r2SCAN+rVV10 run on cubic BaSe(100) on tetragonal RbN3(112) finished: work of separation = 0.39 J/m², closest atomic contact across the interface = 2.78 angstrom, interface dipole (ID) = 0.83 eV